We ran HSE06 on Al3As2Sb (P-3m1) and found that its density of states within about 0.2 eV of the Fermi level is 0.246 states/eV per atom. We ran PBEsol on Nb3W4Mo (P4/mmm) and found that its density of states within about 0.2 eV of the Fermi level is 0.486 states/eV per atom, its shear modulus (Hill average) is 111.8 GPa, its Young's modulus (Hill average) is 293.9 GPa, its elastic constant C11 is 452.6 GPa, its elastic constant C12 is 173.4 GPa and its elastic constant C13 is 170.6 GPa.